DFT results

DFT-r2SCAN gives CuCd2AlS4 in I-4, #82 a shear modulus of elasticity of 25 GPa and a Young's modulus (Y) of 67 GPa.

r2SCAN+rVV10 gives ordered Ba0.75Ca0.25ZrO3 in I4mm, #107 a total magnetic moment per atom of 0.0 μ_B/atom.

DFT-r2SCAN gives K2Y2B2P4O16(OH)2 in P-1, #2 a density of 2.99 g/cm³, an E_compound − E_competing phases of 7 meV/atom and a cohesive energy of 5.74 eV atom⁻¹.

r2SCAN+rVV10 gives Sr5Bi2Te2S6 in P-3m1, #164 a bulk modulus of 41 GPa.

DFT-r2SCAN gives Fe2Co2Al in I4/mmm, #139 a total magnetic moment per atom of 1.6 μ_B/atom.

DFT-r2SCAN predicts that the (101) surface of LiScSiO4 in Pnma has a surface energy of 1.2 J/m^2.

r2SCAN+rVV10 gives C6H6ON2S2 in P21/c, #14 a total magnetic moment per atom of 0.0 μ_B/atom.

DFT-r2SCAN predicts that HfTa63N64 in Fm-3m, #225 has a total magnetic moment per atom of 0.0 μ_B/atom.

r2SCAN+rVV10 gives SbS(30-2) in P21/c, #14 a surface energy of 0.2 J/m^2.

DFT-r2SCAN gives MnSnTeO6 in P321, #150 an atomic volume of 12 Å³ per atom.

DFT-r2SCAN gives ZrGe2O6 in C2/c, #15 a density of 4.30 g/cm³, an E_compound − E_competing phases of 75 meV/atom and a cohesive energy of 5.75 eV atom⁻¹.

r2SCAN+rVV10 gives Y2Cu2Ag in Cmmm, #65 a shear modulus of elasticity of 23 GPa and a Young's modulus (Y) of 63 GPa.